First-principles data

- LiRhAl<sub>2</sub> intermetallic (Fm-3m): r2SCAN+rVV10 E<sub>form</sub> -0.72 eV atom⁻¹
- K<sub>3</sub>HI<sub>2</sub> (Pnma): r2SCAN+rVV10 E<sub>form</sub> -1.20 eV atom⁻¹
- vanadium technetium antimonide VTc<sub>2</sub>Sb (Fm-3m): r2SCAN+rVV10 E<sub>form</sub> -0.21 eV atom⁻¹
- cesium potassium aluminum silicide CsKAl<sub>2</sub>Si<sub>2</sub> (P4mm): DFT-r2SCAN E<sub>form</sub> -0.13 eV atom⁻¹
- Fe<sub>2</sub>Co intermetallic (P-3m1): DFT-r2SCAN E<sub>form</sub> -0.17 eV atom⁻¹
- ThFe3Co2 (P6/mmm): DFT-r2SCAN E<sub>form</sub> -0.04 eV atom⁻¹
- K<sub>3</sub>TlNbO<sub>3</sub>F<sub>3</sub> (Aem2): r2SCAN+rVV10 E<sub>form</sub> -2.70 eV atom⁻¹
- Ba<sub>2</sub>Ti<sub>3</sub>VAs<sub>4</sub>O<sub>2</sub> (Cmmm): DFT-r2SCAN E<sub>form</sub> -1.75 eV atom⁻¹
- MgAg<sub>7</sub>BeIn<sub>23</sub>As<sub>16</sub>Se<sub>16</sub> (P-42m): HSEsol E<sub>form</sub> -0.46 eV atom⁻¹
- TaNiRh intermetallic (I4mm): DFT-r2SCAN E<sub>form</sub> -0.43 eV atom⁻¹
- Ag4(SO4)Te (P213): DFT-r2SCAN E<sub>form</sub> -0.75 eV atom⁻¹
- BiNiO<sub>3</sub> (bismuth nickelate) (R3): r2SCAN+U E<sub>form</sub> -1.18 eV atom⁻¹